First-principles data

r²SCAN run on Ce2Np2N7 (space group Fd-3m) finished: mean atoms-in-molecules (AIM) basin volume for Ce = 16.4 Å3, mean atoms-in-molecules (AIM) basin volume for Np = 14.4 Å3, mean atoms-in-molecules (AIM) basin volume for N = 13.2 Å3